{"compound": "clean Ru(0001)", "system": "ordered monolayer of the alkyne C8H6 (R-C≡CH → RCC* + ½ H2, R = phenyl), molecular coverage 3.97 nm⁻², 2 per periodic cell", "method": "r2SCAN+rVV10 on rev-vdW-DF2 geometries", "remark": "this kind of calculation missed its lab check; such changes were mostly too negative", "work-function modification Δϕ due to the coating [eV]": -1.23}
{"compound": "OH-terminated α-cristobalite SiO2(101) (single silanols, 4.9 nm⁻²)", "system": "ordered monolayer of the aminosilane C15H36N2Si (O-H* + R-SiMe2(NMe2) → O-SiMe2R* + HNMe2, R = 11-aminoundecyl), molecular coverage 2.45 nm⁻², 2 per periodic cell", "method": "optB88-vdW on rev-vdW-DF2 geometries", "remark": "this kind of calculation missed its lab check; such changes were mostly too negative", "ΔWF upon coating (vacuum-level offset, band bending not included) [eV]": -1.52}
{"compound": "bare anatase TiO2(101)", "system": "ordered monolayer of the thiol C11H22S (R-SH → RS* + H*, R = undec-10-enyl, H* on a surface anion), 2.58 molecules per nm², 1 per cell", "method": "r2SCAN+rVV10 on rev-vdW-DF2 geometries", "remark": "this kind of calculation missed its lab check; such changes were mostly too negative; protons moved, so the layer isn't quite the equation's product", "ΔWF upon coating (vacuum-level offset, band bending not included) [eV]": -1.16}
{"compound": "bare m-HfO2(-111) surface", "system": "ordered monolayer of the thiol C12H10S (R-SH → RS* + H*, R = biphenyl-4-yl, H* on a surface anion), molecular coverage 4.58 nm⁻², 2 per periodic cell", "method": "BEEF-vdW on rev-vdW-DF2 geometries", "remark": "this kind of calculation missed its lab check; such changes were mostly too negative; protons moved, so the layer isn't quite the equation's product", "ΔWF upon coating (vacuum-level offset, band bending not included) [eV]": -1.06}